Calculations on an O atom (bonded to 1 In, 1 Ga and 1 Zn; 2.86 Å from the defect) at an O vacancy holding one H (charge -1; as H on metal; the missing O was bonded to 2 In and 1 Zn; nearest metals In at 1.6 Å, In at 1.8 Å, Zn at 2.2 Å, Zn at 2.6 Å and In at 3.4 Å) in amorphous InGaZnO<sub>4</sub> with a low mass density of 5.24 g cm⁻³ with HSE06 on r2SCAN geometries (remark: such values missed their lab check; a learned potential made the glass; metals trap two of the electrons, and in HSE06 such forms are almost never as stable as charge +1) yield a quadrupole coupling C_Q of ¹⁷O of 5.10 MHz.